Within HISS, one N atom replacing one O atom in a-InGaZnO4 at a reduced density of 5.53 g/cm³ (at an O site originally bonded to Zn at 1.82 Å, Ga at 1.90 Å, In at 2.21 Å, In at 2.49 Å) (remark: a learned potential made the glass; not checked against measurements, and a related check on crystals missed; one site in one model) is found to have a ΔE for filling V_O with ½N2 (q = 0 → -1, EF = E_CBM, negative if favorable) of -0.92 eV and a ΔE for filling V_O with ½N2 (q = +2 → -1, EF = E_CBM, negative if favorable) of -1.94 eV.